Calculated properties

compound	symmetry	functional	elastic tensor component C11 [GPa]	elastic tensor component C12 [GPa]	elastic tensor component C44 [GPa]
V	Pm-3n	r2SCAN	236	168	44.6